Simulation summary

## Al1 K4 Na1 O4 (#50)
r²SCAN results
volumetric mass density: 2.60 g/cm3
E_hull (compound itself excluded from the hull): 7 meV per atom
E_coh per atom: 3.84 eV per atom